First-principles data

formula, space group, case, theory, remark, atomic volume [Å^3/atom]
TiVMo2O6, R3, +3.6% biaxial strain in the (0001) plane, PBEsol, doubtful: it relaxed to a cell whose proportions differ from the given one's by over 8%, 10.5
Ba2Au2Sn, Immm, +1.5% biaxial strain in the (100) plane, MACE-MPA-0 (machine-learned potential), -, 31.9